Computed values

Within r²SCAN, Ta solute atom at a CSL interface of Cu(111) and Ru(0001) (substituting on the most open Cu site, one solute atom per 0.72 nm², matched at 13:12 surface cells, rotated by 16.1°, Ru strained by -2.7% and -2.7%) (remark: not checked against measurements; an idealized interface, with no sites tried inside the Ru) is found to have a segregation energy from a substitutional site in bulk Cu (negative if bound) of -1.24 eV. Within rev-vdW-DF2, atomic F adsorbed on Si-terminated IrSi(011) (axes b < a < c) precovered with 5.7 F per nm² (1.57 nm² cell) (remark: the surface itself rearranges; an adsorbed state may be short-lived) is found to have a net Bader charge on the adsorbate of -0.83 e, a work function change on adsorption of 0.10 eV and a highest harmonic wavenumber of the adsorbate of 652 cm-1.